With DD-PBE0 on HSE06 geometries, we obtain for In(P) in InP (charge -1, spin 1/2, about Cs symmetry, nucleus: In with 4 P at 2.55 to 2.56 Å, 6.51 Å from the atom with the most spin, mean of 2 alike) (remark: the isotropic part lacks core polarization) a Fermi contact hyperfine parameter a of ¹¹⁵In of 73.6 MHz and a ¹¹⁵In dipolar hyperfine coupling T (A∥ = A_iso + 2T) of 6.85 MHz.
With DD-PBE0 on HSE06 geometries, we obtain for Ge on In's site next to Mg on In's site in bixbyite In2O3 (space group Ia-3) (charge +1, spin 1/2, on the In site with 6 O at a mean 2.18 Å and the In site with 6 O at a mean 2.19 Å, about C1 symmetry, nucleus: In with 6 O at 2.16 to 2.32 Å, 2.32 Å from the atom with the most spin) (remark: a lower, rearranged state exists; the isotropic part lacks core polarization) a Fermi contact hyperfine parameter a of ¹¹⁵In of -54.5 MHz and a ¹¹⁵In dipolar hyperfine coupling T (A∥ = A_iso + 2T) of -2.05 MHz.